DFT results

[r²SCAN + SOC] Ba3LaIrO6 (R-3c) (remark: The holes are so heavy that they may hop rather than move in bands, which the calculation assumes): undoped conductivity σ along lattice vector a divided by scattering time τ at 900 K = 0.00013 ×10¹⁸ per Ω m s, undoped conductivity σ along lattice vector c divided by scattering time τ at 900 K = 0.00074 ×10¹⁸ per Ω m s
[HSE06 + SOC] BaCaMgAsP (Cmc21): intrinsic electrical conductivity divided by the relaxation time at 600 K = 1.4e-05 ×10¹⁸ per Ω m s, intrinsic electrical conductivity divided by the relaxation time at 900 K = 0.0017 ×10¹⁸ per Ω m s
[r²SCAN + SOC] BiSb3Te6 (Cm) (remark: The undoped crystal's own electrons and holes change the coefficient by 10 μV/K or more up to 10¹⁸ per cm³ at 300 K, up to 10¹⁹ at 600 K and up to 10²⁰ at 900 K, and the second set's often at heavier doping and lower temperature too. Those values hang on the gap, and on giving electrons and holes the same relaxation time. r2SCAN usually makes a gap too narrow. HSE06 gives these bands a gap of 0.12 eV): intrinsic electrical conductivity divided by the relaxation time at 300 K = 0.37 ×10¹⁸ per Ω m s, intrinsic electrical conductivity divided by the relaxation time at 600 K = 2.9 ×10¹⁸ per Ω m s, intrinsic electrical conductivity divided by the relaxation time at 900 K = 6.9 ×10¹⁸ per Ω m s
[HSE06 + SOC] K5AuP2 (P63/mmc): undoped conductivity σ along lattice vector a divided by scattering time τ at 900 K = 0.0072 ×10¹⁸ per Ω m s
[r²SCAN + SOC] Ba3SnP3 (P21/c) (remark: The undoped crystal's own electrons and holes change the coefficient by 10 μV/K or more up to 10¹⁸ per cm³ at 900 K, and the second set's often at heavier doping and lower temperature too. Those values hang on the gap, and on giving electrons and holes the same relaxation time. r2SCAN usually makes a gap too narrow. HSE06 gives these bands a gap of 1.37 eV): conductivity-to-relaxation-time ratio (undoped, most conductive direction, 600 K) = 0.00052 ×10¹⁸ per Ω m s, conductivity-to-relaxation-time ratio (undoped, most conductive direction, 900 K) = 0.024 ×10¹⁸ per Ω m s, electrical conductivity divided by relaxation time (undoped, second-best conducting axis, 600 K) = 0.00027 ×10¹⁸ per Ω m s, electrical conductivity divided by relaxation time (undoped, second-best conducting axis, 900 K) = 0.014 ×10¹⁸ per Ω m s, intrinsic conductivity per relaxation time σ/τ at 600 K along the least conductive axis = 0.00011 ×10¹⁸ per Ω m s, intrinsic conductivity per relaxation time σ/τ at 900 K along the least conductive axis = 0.0051 ×10¹⁸ per Ω m s
[r²SCAN + SOC] indium sesquitelluride (Imm2) (remark: The undoped crystal's own electrons and holes change the coefficient by 10 μV/K or more up to 10¹⁸ per cm³ at 600 K and up to 10¹⁹ at 900 K, and the second set's often at heavier doping and lower temperature too. Those values, of which some even have their sign reversed, hang on the gap, and on giving electrons and holes the same relaxation time. r2SCAN usually makes a gap too narrow. HSE06 gives these bands a gap of 0.86 eV): undoped conductivity σ along lattice vector a divided by scattering time τ at 300 K = 4.3e-05 ×10¹⁸ per Ω m s, undoped conductivity σ along lattice vector a divided by scattering time τ at 600 K = 0.028 ×10¹⁸ per Ω m s, undoped conductivity σ along lattice vector a divided by scattering time τ at 900 K = 0.35 ×10¹⁸ per Ω m s, undoped electrical conductivity over relaxation time along the b axis at 300 K = 2.1e-05 ×10¹⁸ per Ω m s, undoped electrical conductivity over relaxation time along the b axis at 600 K = 0.012 ×10¹⁸ per Ω m s, undoped electrical conductivity over relaxation time along the b axis at 900 K = 0.13 ×10¹⁸ per Ω m s
[r²SCAN + SOC] Ag2InBS4 (I-4): undoped conductivity σ along lattice vector a divided by scattering time τ at 900 K = 0.0011 ×10¹⁸ per Ω m s, undoped conductivity σ along lattice vector c divided by scattering time τ at 900 K = 0.00099 ×10¹⁸ per Ω m s
[r²SCAN + SOC] Ca2GaGeN (P21/m) (remark: The undoped crystal's own electrons and holes change the coefficient by 10 μV/K or more up to 10¹⁹ per cm³ at 300 K, up to 10¹⁹ at 600 K and up to 10²⁰ at 900 K, and the second set's often at heavier doping and lower temperature too. Those values hang on the gap, and on giving electrons and holes the same relaxation time. r2SCAN usually makes a gap too narrow. HSE06 gives these bands a gap of 0.42 eV): intrinsic electrical conductivity divided by the relaxation time at 300 K = 0.44 ×10¹⁸ per Ω m s, intrinsic electrical conductivity divided by the relaxation time at 600 K = 3.1 ×10¹⁸ per Ω m s, intrinsic electrical conductivity divided by the relaxation time at 900 K = 7.5 ×10¹⁸ per Ω m s
[r²SCAN + SOC] Ag2CdSnSeS3 (Cm) (remark: The undoped crystal's own electrons and holes change the coefficient by 10 μV/K or more up to 10¹⁸ per cm³ at 600 K and up to 10¹⁹ at 900 K, and the second set's often at heavier doping and lower temperature too. Those values, of which some even have their sign reversed, hang on the gap, and on giving electrons and holes the same relaxation time. r2SCAN usually makes a gap too narrow. HSE06 gives these bands a gap of 1.14 eV): conductivity-to-relaxation-time ratio (undoped, most conductive direction, 300 K) = 8.3e-05 ×10¹⁸ per Ω m s, conductivity-to-relaxation-time ratio (undoped, most conductive direction, 600 K) = 0.036 ×10¹⁸ per Ω m s, conductivity-to-relaxation-time ratio (undoped, most conductive direction, 900 K) = 0.35 ×10¹⁸ per Ω m s, electrical conductivity divided by relaxation time (undoped, second-best conducting axis, 300 K) = 6.5e-05 ×10¹⁸ per Ω m s, electrical conductivity divided by relaxation time (undoped, second-best conducting axis, 600 K) = 0.031 ×10¹⁸ per Ω m s, electrical conductivity divided by relaxation time (undoped, second-best conducting axis, 900 K) = 0.32 ×10¹⁸ per Ω m s
[HSE06 + SOC] MgBeSn2As4 (I-4): intrinsic electrical conductivity divided by the relaxation time at 600 K = 3.8e-05 ×10¹⁸ per Ω m s, intrinsic electrical conductivity divided by the relaxation time at 900 K = 0.0038 ×10¹⁸ per Ω m s
[r²SCAN + SOC] Cu2In2Te3S (C2) (remark: The undoped crystal's own electrons and holes change the coefficient by 10 μV/K or more up to 10¹⁸ per cm³ at 600 K and up to 10¹⁹ at 900 K, and the second set's often at heavier doping and lower temperature too. Those values, of which some even have their sign reversed, hang on the gap, and on giving electrons and holes the same relaxation time. r2SCAN usually makes a gap too narrow. HSE06 gives these bands a gap of 0.85 eV): intrinsic electrical conductivity divided by the relaxation time at 300 K = 0.0016 ×10¹⁸ per Ω m s, intrinsic electrical conductivity divided by the relaxation time at 600 K = 0.11 ×10¹⁸ per Ω m s, intrinsic electrical conductivity divided by the relaxation time at 900 K = 0.57 ×10¹⁸ per Ω m s
[HSE06 + SOC] CdAl4Sb4S (R3m): undoped conductivity σ along lattice vector a divided by scattering time τ at 600 K = 4e-05 ×10¹⁸ per Ω m s, undoped conductivity σ along lattice vector a divided by scattering time τ at 900 K = 0.0028 ×10¹⁸ per Ω m s, undoped conductivity σ along lattice vector c divided by scattering time τ at 600 K = 2.9e-05 ×10¹⁸ per Ω m s, undoped conductivity σ along lattice vector c divided by scattering time τ at 900 K = 0.0019 ×10¹⁸ per Ω m s
[HSE06 + SOC] Ba2SiP2 (P21/c): conductivity-to-relaxation-time ratio (undoped, most conductive direction, 600 K) = 0.0026 ×10¹⁸ per Ω m s, conductivity-to-relaxation-time ratio (undoped, most conductive direction, 900 K) = 0.070 ×10¹⁸ per Ω m s, electrical conductivity divided by relaxation time (undoped, second-best conducting axis, 600 K) = 0.0016 ×10¹⁸ per Ω m s, electrical conductivity divided by relaxation time (undoped, second-best conducting axis, 900 K) = 0.038 ×10¹⁸ per Ω m s, intrinsic conductivity per relaxation time σ/τ at 600 K along the least conductive axis = 0.0015 ×10¹⁸ per Ω m s, intrinsic conductivity per relaxation time σ/τ at 900 K along the least conductive axis = 0.037 ×10¹⁸ per Ω m s
[r²SCAN + SOC] NbSiSb (P4/nmm) (remark: The undoped crystal's own electrons and holes change the coefficient by 10 μV/K or more up to 10²¹ per cm³ at 300 K, up to 10²¹ at 600 K and up to 10²¹ at 900 K, and the second set's often at heavier doping and lower temperature too. Those values, of which some even have their sign reversed, hang on the overlap, and on giving electrons and holes the same relaxation time. HSE06 gives these bands no gap): intrinsic electrical conductivity divided by the relaxation time at 300 K = 99 ×10¹⁸ per Ω m s, intrinsic electrical conductivity divided by the relaxation time at 600 K = 100 ×10¹⁸ per Ω m s, intrinsic electrical conductivity divided by the relaxation time at 900 K = 100 ×10¹⁸ per Ω m s
[r²SCAN + SOC] HfZr2Pt4Sb4 (I-42m) (remark: The undoped crystal's own electrons and holes change the coefficient by 10 μV/K or more up to 10¹⁸ per cm³ at 900 K, and the second set's often at heavier doping and lower temperature too. Those values hang on the gap, and on giving electrons and holes the same relaxation time. HSE06 gives these bands a gap of 1.15 eV): undoped conductivity σ along lattice vector a divided by scattering time τ at 600 K = 0.00062 ×10¹⁸ per Ω m s, undoped conductivity σ along lattice vector a divided by scattering time τ at 900 K = 0.025 ×10¹⁸ per Ω m s, undoped conductivity σ along lattice vector c divided by scattering time τ at 600 K = 0.00034 ×10¹⁸ per Ω m s, undoped conductivity σ along lattice vector c divided by scattering time τ at 900 K = 0.017 ×10¹⁸ per Ω m s
[r²SCAN + SOC] barium monosilicide (Cmcm) (remark: The undoped crystal's own electrons and holes change the coefficient by 10 μV/K or more up to 10²⁰ per cm³ at 300 K, up to 10²⁰ at 600 K and up to 10²¹ at 900 K, and the second set's often at heavier doping and lower temperature too. Those values, of which some even have their sign reversed, hang on the overlap, and on giving electrons and holes the same relaxation time. r2SCAN can close a real gap. HSE06 gives these bands no gap): intrinsic electrical conductivity divided by the relaxation time at 300 K = 60 ×10¹⁸ per Ω m s, intrinsic electrical conductivity divided by the relaxation time at 600 K = 63 ×10¹⁸ per Ω m s, intrinsic electrical conductivity divided by the relaxation time at 900 K = 68 ×10¹⁸ per Ω m s